Calculated properties

TiNbCo₄Al₂ (space group P4̄m2) was studied in PET-OMat-S (machine-learned potential), where its lowest Γ-point phonon frequency excluding acoustic modes (imaginary reported as negative) equals 78.05 cm⁻¹.
BaMnGe (space group P4/nmm) was studied in LDA (remark: doubtful: it includes the strain energy of another functional's geometry), where its ΔHf equals -0.14 eV atom⁻¹.